Simulation summary

Compound	Symmetry	Theory	Calculated energy band gap [eV]
MgZnSe<sub>2</sub>	R3m	DD-RSH-CAM	3.60
HfTi2O6	C2/m	mBEEF	3.44